DFT results

[PBEsol on HSE06 geometries] monoclinic hafnia (P21/c, monoclinic), C-F pair (C_O–F_i), charge 0, spin 1/2, on the O site with 3 Hf at a mean 2.08 Å, about C1 symmetry, nucleus: F with 3 Hf at 2.17 to 2.45 Å and 1 O at 2.48 Å, part of the defect, 2.53 Å from the atom with the most spin (remark: a lower, rearranged state exists): integrated spin magnetization in the atom's Voronoi volume = 0.031 electrons
[DD-PBE0 on HSE06 geometries] diamond cubic Si (Fd-3m), Sb on Si's site next to a vacancy of Si, charge 0, spin 1/2, about Cs symmetry, nucleus: Si with 3 Si at 2.34 to 2.35 Å, with the most spin (remark: the ground state is unsure): integrated spin magnetization in the atom's Voronoi volume = 0.471 electrons
[DD-PBE0 on HSE06 geometries] 4H-silicon carbide, N-H pair (N_C–H_i), 4H polytype, charge +1, spin 1/2, on the quasi-cubic site of C, about Cs symmetry, nucleus: Si with 4 C at 1.88 to 1.91 Å and 1 H at 2.00 Å, 2.0 Å from the atom with the most spin (remark: this charge is never the stable one): integrated spin magnetization in the atom's Voronoi volume = 0.013 electrons
[DD-PBE0 on HSE06 geometries] β-Si3N4 (P63/m), Ti on Si's site, charge -1, spin 1/2, about Cs symmetry, nucleus: Si with 4 N at 1.73 to 1.74 Å, 4.58 Å from the atom with the most spin: integrated spin magnetization in the atom's Voronoi volume = 0.002 electrons